In₂ZnSe₃S (space group P1) by r2SCAN and r2SCAN+rVV10 (remark: signs depend on the cell's orientation) -> ionic contribution to the Pockels coefficient r63 -0.91 pm/V, ionic contribution to the Pockels coefficient r52 -0.39 pm/V, ionic contribution to the Pockels coefficient r41 -0.36 pm/V, ionic contribution to the Pockels coefficient r53 0.23 pm/V, ionic contribution to the Pockels coefficient r31 0.06 pm/V, ionic contribution to the Pockels coefficient r13 0.21 pm/V
ordered Hg₀.₂₅Zn₀.₇₅S (space group P4̄3m) by r2SCAN meta-GGA (remark: signs depend on the cell's orientation) -> ionic contribution to the Pockels coefficient r41 -2.08 pm/V
Ag₂SrGeS₄ (space group I222) by r2SCAN meta-GGA (remark: signs depend on the cell's orientation) -> ionic contribution to the Pockels coefficient r52 -2.85 pm/V, ionic contribution to the Pockels coefficient r41 -1.83 pm/V, ionic contribution to the Pockels coefficient r63 -1.33 pm/V
GeO₂ (space group Cc) by r2SCAN meta-GGA (remark: signs depend on the cell's orientation) -> ionic contribution to the Pockels coefficient r11 -0.75 pm/V, ionic contribution to the Pockels coefficient r53 0.29 pm/V, ionic contribution to the Pockels coefficient r21 0.07 pm/V, ionic contribution to the Pockels coefficient r31 -0.07 pm/V, ionic contribution to the Pockels coefficient r23 0.28 pm/V, ionic contribution to the Pockels coefficient r42 0.03 pm/V
SrNaAs (space group P6̄2m) by r2SCAN and r2SCAN+rVV10 (remark: signs depend on the cell's orientation) -> ionic contribution to the Pockels coefficient r11 -0.87 pm/V
ordered CuIn₀.₅Al₀.₅S₂ (space group I4̄2m) by r2SCAN meta-GGA (remark: signs depend on the cell's orientation) -> ionic contribution to the Pockels coefficient r41 1.18 pm/V, ionic contribution to the Pockels coefficient r63 0.15 pm/V
GaPSe₂S₂ (space group P1) by r2SCAN and r2SCAN+rVV10 (remark: signs depend on the cell's orientation) -> ionic contribution to the Pockels coefficient r41 -1.44 pm/V, ionic contribution to the Pockels coefficient r52 -1.36 pm/V, ionic contribution to the Pockels coefficient r63 -0.56 pm/V, ionic contribution to the Pockels coefficient r51 0.51 pm/V, ionic contribution to the Pockels coefficient r13 0.26 pm/V, ionic contribution to the Pockels coefficient r11 -0.72 pm/V
Al₄P₆S₁₈ (space group C2) by r2SCAN and r2SCAN+rVV10 (remark: signs depend on the cell's orientation) -> ionic contribution to the Pockels coefficient r61 0.24 pm/V, ionic contribution to the Pockels coefficient r12 0.20 pm/V, ionic contribution to the Pockels coefficient r22 -0.19 pm/V, ionic contribution to the Pockels coefficient r32 0.20 pm/V, ionic contribution to the Pockels coefficient r43 0.03 pm/V, ionic contribution to the Pockels coefficient r41 0.05 pm/V